{"compound": "TaZr5Hf2N8", "space_group": "#1", "system": "O_N defect (site 8 of 8), 1 in 16", "method": "MACE-MPA-0 (machine-learned potential)", "substitution energy E_sub [eV]": -1.62}
{"compound": "CuPd3SrB", "space_group": "#191", "system": "In_Pd defect, 1 in 18", "method": "DFT (r2SCAN)", "density of states N(E) averaged over approximately EF ± 0.4 eV [states/eV per atom]": 0.334}
{"compound": "In7N3P3As", "space_group": "#8", "method": "r2SCAN+SOC", "density of states N(E) averaged over approximately EF ± 0.4 eV [states/eV per atom]": 0.038}
{"compound": "Bi2I5Br", "space_group": "P1", "method": "r2SCAN+D3(BJ)", "ΔEf [eV atom⁻¹]": -0.83}
{"compound": "KInS", "space_group": "Cmcm", "method": "DFT-PBEsol", "atomic volume [Å³/atom]": 28.9}
{"compound": "Nb2V3Fe", "space_group": "R-3m", "system": "Mn substituting for Fe, 1 in 4", "method": "DFT (r2SCAN)", "a [Å]": 5.033, "unit-cell parameter c [Å]": 11.90, "average nearest-neighbor distance at the 6-coordinate dopant site [Å]": 2.454, "relative change in volume per atom [%]": 0.204}
{"compound": "Ga4Pd3PtSr2", "space_group": "#115", "system": "V_Pd (q = 0) defect (4-fold site), 30-atom cell, from the pure elements", "method": "AM05", "remark": "doubtful: it includes the strain energy of another functional's geometry", "E_f [eV]": 1.18}
{"compound": "Ba4BO7", "space_group": "#1", "system": "far pair", "method": "DFT (r2SCAN)", "total spin magnetic moment of the cell [Bohr magnetons]": 2, "highest spin moment of any atom [Bohr magnetons]": 0.082}
{"compound": "cubic perovskite SrFeO3", "space_group": "Pm-3m", "system": "neutral O interstitial, 35-atom cell, from the pure elements", "method": "DFT (r2SCAN)", "E_f [eV]": 2.12}
{"compound": "Al6Ga2N7P", "space_group": "#156", "system": "Pb_Al defect (site 6 of 6), 1 in 18", "method": "DFT (r2SCAN)", "a [Å]": 3.224, "unit-cell parameter c [Å]": 21.04, "average nearest-neighbor distance at the 4-coordinate dopant site [Å]": 2.423, "relative change in volume per atom [%]": 2.443}
{"compound": "orthorhombic GaAgSe2", "method": "DFT-PBEsol", "hole effective mass mh* harmonically averaged over directions [m₀]": 0.130}
{"compound": "(11-20) FeTaGe surface", "space_group": "#186", "system": "4.1 Å film", "method": "HSEsol", "theoretical bandgap [eV]": 0.00}
{"compound": "Cu3ZnAl2", "space_group": "Imma", "system": "neutral Cu vacancy (14-fold site), 24-atom cell, from the pure elements", "method": "r2SCAN+D3(BJ)", "remark": "doubtful: it includes the strain energy of another functional's geometry", "E_f [eV]": 0.47}
{"compound": "ordered BiAl0.75Ga0.25O3", "space_group": "#3", "method": "DFT (r2SCAN)", "volumetric mass density [g/cc]": 7.245, "mean nearest-neighbour (NN) spacing [Å]": 1.867, "a [Å]": 5.079, "cell parameter along the b axis [Å]": 9.916, "unit-cell parameter c [Å]": 5.364, "conventional unit cell angle β [°]": 90.30}
{"compound": "HfMgAs", "space_group": "#69", "method": "MS-PBEl", "atomic volume [Å³/atom]": 20.0}
{"compound": "W3TaSe6Te2", "space_group": "#156", "system": "P_Se defect (site 6 of 6), 1 in 18", "method": "r2SCAN+rVV10+SOC", "density of states N(E) averaged over approximately EF ± 0.4 eV [states/eV per atom]": 0.297}
{"compound": "CaGe2P2", "space_group": "#166", "system": "Ge_i (q = 0) defect, 35-atom cell", "method": "r2SCAN+rVV10", "density of states N(E) averaged over approximately EF ± 0.4 eV [states/eV per atom]": 0.185}
{"compound": "RhMoZr2", "space_group": "#225", "method": "DFT-PBEsol", "remark": "doubtful", "density of states N(E) averaged over approximately EF ± 0.4 eV [states/eV per atom]": 0.834}
{"compound": "TiLi2K2S4", "space_group": "#1", "method": "DFT (r2SCAN)", "onset energy of strong light absorption (abs. coeff. 10/μm) [eV]": 2.792, "R at 589 nm [%]": 16.77, "real part of the complex refractive index at 589 nm": 2.373, "extinction coefficient κ (λ = 589 nm)": 0.165, "real part of the complex refractive index at 193 nm": 1.896, "extinction coefficient κ (λ = 193 nm)": 1.117}
{"compound": "(11-20) Al2Sc surface", "space_group": "#191", "system": "11.1 Å film", "method": "DFT-PBEsol", "E_vac − EF [eV]": 4.32}
{"compound": "PdTiSi", "space_group": "#62", "system": "Ge_Si defect, 1 in 8", "method": "AM05", "remark": "doubtful: it includes the strain energy of another functional's geometry", "substitution energy E_sub [eV]": 0.52}
{"compound": "(010) Nb6Ti2Zr surface", "space_group": "#12", "system": "9.2 Å film", "method": "HSE12s", "remark": "doubtful: it includes the strain energy of another functional's geometry", "surface energy σ [J/m2]": 2.05}
{"compound": "CdSbO3", "space_group": "#146", "system": "F_i (q = 0) defect, 30-atom cell", "method": "DFT-PBEsol", "remark": "doubtful", "total spin magnetic moment of the cell [Bohr magnetons]": 0.124, "highest spin moment of any atom [Bohr magnetons]": 0.019}
{"compound": "AuRhMg2", "space_group": "#123", "system": "Mg_Rh (q = 0) defect, 32-atom cell, from the pure elements", "method": "DFT-PBEsol", "E_f [eV]": 1.06}
{"compound": "PtK2C6N6", "space_group": "#162", "system": "Ga_C defect, 1 in 18", "method": "DFT-PBEsol", "theoretical largest eigenvalue gap in the neighborhood of the Fermi level [eV]": 2.383, "theoretical energy gap between occupied and unoccupied states [eV]": 0.617}
{"compound": "Si2Te3", "system": "2D sheet", "method": "DFT (r2SCAN)", "a [Å]": 6.804, "geometric thickness (center to center of the outermost atoms) [Å]": 3.634}
{"compound": "Pb4S3Se", "space_group": "R-3m", "system": "neutral S vacancy (site 2 of 2), 32-atom cell", "method": "DFT (r2SCAN)", "mean radial shift ⟨Δr⟩ of the defect's first neighbours (negative if inward) [Å]": -0.068, "maximum atomic displacement in the host lattice [Å]": 0.077}
{"compound": "Ca2Ni2Zn", "space_group": "Immm", "system": "neutral Ni vacancy, 40-atom cell, from the pure elements", "method": "vdW-DF2", "remark": "doubtful: it includes the strain energy of another functional's geometry", "E_f [eV]": 1.08}
{"compound": "ordered ZnSe0.5Te0.5", "space_group": "#8", "system": "S_Te defect (site 2 of 3), 1 in 9", "method": "hybrid DFT (HSE06)", "remark": "doubtful: it includes the strain energy of another functional's geometry", "substitution energy E_sub [eV]": -0.52}
{"compound": "(100) Ag3LiCl4 surface", "space_group": "#121", "system": "8.7 Å film", "method": "hybrid DFT (HSE06)", "ionisation energy [eV]": 8.10}
{"compound": "ordered Sn0.25Si0.75", "space_group": "#156", "system": "V_Sn (q = 0) defect (site 1 of 3), 36-atom cell, Si-rich", "method": "DFT (r2SCAN)", "E_f [eV]": 3.22}
{"compound": "Al21Si2P10As9", "space_group": "#143", "system": "far pair", "method": "TPSS", "remark": "doubtful: it includes the strain energy of another functional's geometry", "pair interaction energy E_int (negative values indicate attraction) [eV]": -0.057}